1. SrNi$_5$ in P6/mmm, wavelength: 633, thickness: 10: r2SCAN, from the optical spectrum plasma energy of the free electrons 4.24 eV